* gas-phase ion-pair formation e⁻ + Mn(EtCp)(OH) → Mn(EtCp)⁺ + OH⁻ + e⁻: B2GP-PLYP-D3(BJ)//ωB97X-D3(BJ) (remark: not checked against measurements) thermochemical threshold Eth(0 K) 9.01 eV
* a bilayer of GaSe-type Ga2SSe (Se-Ga-Ga-S from the bottom) on GaSe-type Ga2SSe (S-Ga-Ga-Se from the bottom) sliding from AbbA BccB to AbbA CaaC stacking, sites lettered from the bottom, anions in capitals: r2SCAN+rVV10 (remark: this method missed its lab check) domain wall width w_shear (FK model) 4.72 nm
* A-lanthana, Pt interstitial defect, in the lowest form on its migration path: HSE (remark: a rival form or path lies close; not checked against measurements) lowest principal value of the elastic dipole tensor for q = +2, EF = E_VBM (positive = expansive) 13.2 eV, middle eigenvalue of the elastic dipole tensor, charge state +2, EF at the valence band maximum (positive for lattice expansion) 13.9 eV, P1 in the +2 charge state for EF = Ev (elastic dipole principal values ordered P1 ≥ P2 ≥ P3, positive for dilatation of the crystal) 25.4 eV
* ruthenium monosilicide (Pm-3m), Sn impurity, rich limits set by the pure elements or spontaneous vacancies, ignoring other compounds: RPBE on r2SCAN geometries (remark: the same calculation in r2SCAN missed its lab check; may not be converged with the cell's size; this route is in doubt) activation energy for Ru-vacancy-mediated diffusion at equilibrium under Ru-rich conditions, referenced to the most stable site 6.86 eV, activation energy for Ru-vacancy-mediated diffusion at equilibrium under Si-rich conditions, referenced to the most stable site 5.45 eV
* elementary step CpAl(N(CH3)2)2* → CpAl(N(CH3)2)* + N(CH3)2* over RuAl(110) with mixed Al/Ru termination: harmonic transition-state theory on RPBE//rev-vdW-DF2 (remark: an adsorbate's ring lies on the surface, and has nearly left its metal) log10(kf/s⁻¹) at 200 °C 1.3, log10(kf/s⁻¹) at 300 °C 3.4, log10(kf/s⁻¹) at 400 °C 4.9, log10 kb (s⁻¹ per site, unit coverages) at 300 °C 7.2
* breaking of the Si-O bond in a cluster model of SiO2, SiF3-OSiH3, on reaction with F⁻ in the aqueous phase, 4 further explicit waters, etchant at 1 mol/L, associative path: PBE0-D3(BJ)/SMD//B3LYP-D4 (remark: this method missed its lab check; in ωB97M-V/SMD it lies below a neighboring minimum, so is no barrier from that side) Gibbs free energy change at 25 °C from the separated reactants to the third transition state (2 H transfers) 2.3 kJ/mol, Gibbs free energy of the fourth transition state (H transfer) relative to the separated reactants at 25 °C -0.4 kJ/mol
* Sb_6/Ge(100)-p(2×2), clean, asymmetric dimers, lowest form found, unreacted with the surface: rev-vdW-DF2 (remark: the same calculation in r2SCAN+rVV10 missed its lab check; may include a change of the surface itself; the intact adatom is only metastable) −E_form per atom of the adsorbed cluster, relative to isolated adatoms (positive = stable) 0.43 eV, binding energy of one atom to the rest of the adsorbed cluster, relative to an isolated adatom (positive if bound) 1.05 eV
* bare anatase TiO2(101), Ga atom (bonded to 3 C, and to O of the surface) of intact adsorbed GaEt3, coverage 0.86 per nm²: r2SCAN+rVV10 d_min(Ga–C) 1.98 Å, longest Ga-C bond distance 2.01 Å, adsorbate–substrate bond distance d(Ga–O) 2.14 Å, vertical distance above the highest heavy atom of the adsorbate-free surface 2.0 Å
* beta-Si3N4 (P63/m), Pd on Si's site, charge -2, spin 1, about Cs symmetry, nucleus: Si with 4 N at 1.64 to 1.77 Å, 2.95 Å from the atom with the most spin, mean of 2 alike: PBEsol on HSE06 geometries atomic spin population (Voronoi partitioning) 0.015 electrons
* AlCl2–I bond-breaking step AlCl2I* → AlCl2* + I* on Al-terminated D023-ZrAl3(110): harmonic transition-state theory on optB88-vdW//rev-vdW-DF2 (remark: the same calculation in rev-vdW-DF2 missed its lab check on barriers; the saddle is mainly another motion than the bond's breaking) log10(kf/s⁻¹) at 200 °C 12.2, log10(kf/s⁻¹) at 300 °C 12.2, log10(kf/s⁻¹) at 400 °C 12.2, log10 kb (s⁻¹ per site, unit coverages) at 300 °C 10.6, log10 of the reactive sticking coefficient at 300 °C 0.0
* hafnon (hafnium orthosilicate), Ti-F pair (Ti_Hf–F_O), charge 0, spin 1/2, about Cs symmetry, nucleus: O with 1 Si at 1.63 Å, 1 Ti at 2.11 Å and 1 Hf at 2.25 Å, 2.11 Å from the atom with the most spin, mean of 2 alike: DD-PBE0 on HSE06 geometries (remark: the sign means little, as η is near 1) eQV_zz/h at the ¹⁷O nucleus -3.14 MHz
* SiHCl3* dissociation to SiHCl2* + Cl* over Si-precovered, Si-terminated tetragonal WSi2(112) (14.5 adatoms/nm²), 1.24 nm² cell: harmonic transition-state theory on optB88-vdW//rev-vdW-DF2 (remark: the same calculation in rev-vdW-DF2 missed its lab check on clean surfaces' barriers; the surface itself rearranges; an adsorbed state may be short-lived; the search may have missed a lower arrangement of the layer; the saddle is mainly another motion than the bond's breaking) log10 kb (s⁻¹ per site, unit coverages) at 300 °C -4.4